Computed values

Task: estimate the PET-OMat-S (machine-learned potential) result for orthorhombic BeCd₄Se₃Te₂ (#44) (at a pressure of 1 GPa).
Answer: lowest zone-center optical phonon frequency (negative if imaginary) 26.55 cm⁻¹

Q: What does r²SCAN give for orthorhombic ordered Sr₀.₅Ca₀.₅Mg₂SiSn (#38)?
A: The lowest zone-center optical phonon frequency (negative if imaginary) is 70.79 cm⁻¹.

Q: What does PBEsol give for orthorhombic Ba₃MgO₄ (#65)?
A: The lowest zone-center optical phonon frequency (negative if imaginary) is -190.4 cm⁻¹, the mean clamped-ion dielectric constant is 4.336 and the n∞ (orientational average) is 2.082.

Task: estimate the PBEsol result for Y3Te2Se (P-3m1).
Answer: lowest zone-center optical phonon frequency (negative if imaginary) 89.03 cm⁻¹

Q: What does PET-OMat-S (machine-learned potential) give for rhombohedral CaYPS (#160)?
A: The lowest zone-center optical phonon frequency (negative if imaginary) is 134.5 cm⁻¹, the orientation-averaged phonon thermal conductivity at room temperature is 8.092 W m⁻¹ K⁻¹, the κph(300 K) perpendicular to the c axis is 9.129 W m⁻¹ K⁻¹, the κph ∥ c at room temperature is 6.018 W m⁻¹ K⁻¹ and the mean κ_lat of the monoisotopic crystal at room temperature is 8.285 W m⁻¹ K⁻¹.

Task: estimate the r²SCAN result for cubic CsCdCl₃ ((001) plane strained biaxially by +4.5%).
Answer: lowest zone-center optical phonon frequency (negative if imaginary) 28.59 cm⁻¹

Task: estimate the PET-OMAD-S (machine-learned potential) result for orthorhombic Ti₄N₃ (#65).
Answer: lowest zone-center optical phonon frequency (negative if imaginary) 226.3 cm⁻¹

Q: What does HSE06 give for trigonal Rh₃Zn₂Sb (#164)?
A: The lowest zone-center optical phonon frequency (negative if imaginary) is 114.4 cm⁻¹.

Q: What does r²SCAN give for tetragonal Ca₆AgAuAl₄ (#139)?
A: The lowest zone-center optical phonon frequency (negative if imaginary) is -40.49 cm⁻¹.

Q: What does r²SCAN give for SrAsH (P21/m)?
A: The lowest zone-center optical phonon frequency (negative if imaginary) is 63.81 cm⁻¹.

Task: estimate the r²SCAN result for trigonal BaRaPd₂O₆ (#156).
Answer: lowest zone-center optical phonon frequency (negative if imaginary) 64.91 cm⁻¹, mean clamped-ion dielectric constant 5.260, n∞ (orientational average) 2.293 and refractive index difference ne − no 0.673

Q: What does r²SCAN give for rhombohedral CaMgS₂ (#166)?
A: The lowest zone-center optical phonon frequency (negative if imaginary) is 172.8 cm⁻¹, the orientation-averaged phonon thermal conductivity at room temperature is 9.607 W m⁻¹ K⁻¹, the κph(300 K) perpendicular to the c axis is 9.014 W m⁻¹ K⁻¹, the κph ∥ c at room temperature is 10.79 W m⁻¹ K⁻¹ and the mean κ_lat of the monoisotopic crystal at room temperature is 10.01 W m⁻¹ K⁻¹.

Q: What does r²SCAN give for monoclinic ordered Mo₀.₇₅W₀.₂₅O₃ (#8) (at a pressure of 6 GPa)?
A: The lowest zone-center optical phonon frequency (negative if imaginary) is -115.2 cm⁻¹, the mean clamped-ion dielectric constant is 5.391 and the n∞ (orientational average) is 2.322.

Task: estimate the PBEsol result for triclinic BaAg₂GeSSe₃ (#1) (+1% axial strain in the [100] direction).
Answer: lowest zone-center optical phonon frequency (negative if imaginary) 30.48 cm⁻¹

Q: What does PBEsol give for rhombohedral KScSeTe (#160)?
A: The lowest zone-center optical phonon frequency (negative if imaginary) is 98.88 cm⁻¹.

Q: What does HSE12s give for tetragonal PdGa₂ (#140)?
A: The lowest zone-center optical phonon frequency (negative if imaginary) is 69.80 cm⁻¹.

Q: What does vdW-DF-C09 give for tetragonal BaMg₂H₆ (#123)?
A: The lowest zone-center optical phonon frequency (negative if imaginary) is 152.5 cm⁻¹.

Task: estimate the PET-OMAD-S (machine-learned potential) result for tetragonal CaLiAs (#139).
Answer: lowest zone-center optical phonon frequency (negative if imaginary) 81.67 cm⁻¹

Q: What does PBEsol give for tetragonal Mg₂Sc₂Au₂AgZn (#115)?
A: The lowest zone-center optical phonon frequency (negative if imaginary) is 43.42 cm⁻¹, the 300 K lattice-scattering resistivity in the basal plane is 19.39 μΩ-cm, the c-axis resistivity due to electron-phonon scattering at room temperature is 20.14 μΩ-cm, the total EPC strength λ is 0.402 and the mean free path le of conduction electrons at room temperature is 6.239 nm.

Task: estimate the LDA result for trigonal Al₂Si (#164).
Answer: lowest zone-center optical phonon frequency (negative if imaginary) 205.2 cm⁻¹

Q: What does PBEsol give for rhombohedral CaYIrRh₃ (#160) (+1.2% [0001]/[11̄00] shear strain)?
A: The lowest zone-center optical phonon frequency (negative if imaginary) is 84.70 cm⁻¹.

Q: What does PET-MAD-S 1.6 (machine-learned potential) give for monoclinic ordered In₀.₇₅Ga₀.₂₅P₀.₇₅Sb₀.₂₅ (#6)?
A: The lowest zone-center optical phonon frequency (negative if imaginary) is 39.73 cm⁻¹.

Q: What does EAM (force field) give for tetragonal FePtAl₂ (#123)?
A: The lowest zone-center optical phonon frequency (negative if imaginary) is 108.1 cm⁻¹.

Q: What does PBEsol give for orthorhombic PtCoGeSi (#31)?
A: The lowest zone-center optical phonon frequency (negative if imaginary) is 79.52 cm⁻¹, the total EPC strength λ is 0.248 and the mean free path le of conduction electrons at room temperature is 9.052 nm.

Task: estimate the r²SCAN result for monoclinic Ti₄PAsBiSb (#10) ((001) plane strained biaxially by -1.5%).
Answer: lowest zone-center optical phonon frequency (negative if imaginary) 70.36 cm⁻¹

Task: estimate the PBEsol result for Ba2MgSe3 (Immm).
Answer: lowest zone-center optical phonon frequency (negative if imaginary) -118.5 cm⁻¹, mean clamped-ion dielectric constant 6.189, strong-absorption onset (α = 10 μm⁻¹) 2.553 eV, optical reflectivity at a wavelength of 589 nm 26.21 %, index of refraction at 589 nm 3.095 and k (589 nm) 0.090

Task: estimate the PBEsol result for tetragonal SrZn₂AlSi (#107).
Answer: lowest zone-center optical phonon frequency (negative if imaginary) 85.17 cm⁻¹, 300 K lattice-scattering resistivity in the basal plane 11.81 μΩ-cm, c-axis resistivity due to electron-phonon scattering at room temperature 29.86 μΩ-cm, total EPC strength λ 0.259 and mean free path le of conduction electrons at room temperature 14.56 nm

Task: estimate the HSE06 result for SrRhGeSi2 (I4mm).
Answer: lowest zone-center optical phonon frequency (negative if imaginary) 119.5 cm⁻¹

Task: estimate the HSE06 result for hexagonal BaRh₃B₂ (#191).
Answer: lowest zone-center optical phonon frequency (negative if imaginary) 86.19 cm⁻¹

Task: estimate the r²SCAN result for monoclinic HfZr₅Ga₃N₃ (#8).
Answer: lowest zone-center optical phonon frequency (negative if imaginary) 70.94 cm⁻¹

Task: estimate the SevenNet-0+D3(BJ) (machine-learned potential) result for Be3PbS3Se (P3m1).
Answer: lowest zone-center optical phonon frequency (negative if imaginary) 25.76 cm⁻¹

Task: estimate the PET-OMAD-S (machine-learned potential) result for tetragonal Ag₂CuSbS₄ (#121).
Answer: lowest zone-center optical phonon frequency (negative if imaginary) 45.63 cm⁻¹